{"formula": "WSi7C8", "sg": "P3m1", "xc": "PET-OMat-S (machine-learned potential)", "remark": "without LO-TO splitting", "top zone-centre optical mode [cm-1]": 897}
{"formula": "Sc2TaCo", "sg": "Imm2", "xc": "DFT-HSE06", "remark": "without LO-TO splitting", "top zone-centre optical mode [cm-1]": 281}
{"formula": "MgCs2GeS4", "sg": "I-42m", "xc": "DFT-r2SCAN", "remark": "without LO-TO splitting", "top zone-centre optical mode [cm-1]": 387}
{"formula": "Fe4PtMn", "sg": "Cmmm", "xc": "PET-OMat-S (machine-learned potential)", "remark": "without LO-TO splitting", "top zone-centre optical mode [cm-1]": 280}
{"formula": "C28F14O6", "sg": "P21/c", "xc": "SevenNet-0+D3(BJ) (machine-learned potential)", "remark": "without LO-TO splitting", "top zone-centre optical mode [cm-1]": 1845}
{"formula": "FeSc2Mg", "sg": "P4/mmm", "xc": "MACE-MPA-0 (machine-learned potential)", "remark": "without LO-TO splitting", "top zone-centre optical mode [cm-1]": 245}
{"formula": "Y2OS2", "sg": "P4/nmm", "xc": "rVV10", "remark": "without LO-TO splitting", "top zone-centre optical mode [cm-1]": 523}
{"formula": "CrPd3Rh5", "sg": "Imm2", "xc": "SevenNet-l3i5 (machine-learned potential)", "remark": "without LO-TO splitting", "top zone-centre optical mode [cm-1]": 212}
{"formula": "Ti3ScN4", "sg": "P63/mmc", "xc": "DFT-r2SCAN", "remark": "without LO-TO splitting", "top zone-centre optical mode [cm-1]": 633}
{"formula": "La6InSe8", "sg": "Fm-3m", "xc": "DFT-HSE06", "remark": "without LO-TO splitting", "top zone-centre optical mode [cm-1]": 181}
{"formula": "PtFe2B2", "sg": "P4/mbm", "xc": "SevenNet-0 (machine-learned potential)", "remark": "doubtful: it relaxed to a cell whose proportions differ from the given one's by over 8%; without LO-TO splitting", "top zone-centre optical mode [cm-1]": 675}
{"formula": "InZn2As2", "sg": "I4/mmm", "xc": "PET-OMAD-S (machine-learned potential)", "remark": "without LO-TO splitting", "top zone-centre optical mode [cm-1]": 191}